Ga3SbPAs (Pmm2, No. 25), (1,1) superlattice; DFT (PBE); formation energy: -0.27 eV per atom
In3AlAs2P2 (Cm, No. 8), (4,4) superlattice; DFT (PBEsol); hole mass (harmonic mean over directions): 0.112 m_e
NbSeTe, two-dimensional (2D) nanosheet; PBE+D3(BJ); density of states within about 0.2 eV of the Fermi level: 1.035 states/eV per atom
W4Se7S (Cm); PBE+D3(BJ); calculated band gap: 0.85 eV
ScSbSe2Te, two-dimensional (2D) nanosheet; revTPSS; calculated smallest direct gap: 0.603 eV
MnCoSi (P63/mmc, No. 194); RPBE; net magnetic moment: 0.82 μB per atom
Al2SeS, two-dimensional (2D) nanosheet, two monolayers stacked with a 180° twist, selenium above sulfur; PBE+D3(BJ) (remark: doubtful); electron affinity: 4.11 eV
CdHgSTe (Pmm2, No. 25); DFT (PBEsol); volume: 29.6 Å³ per atom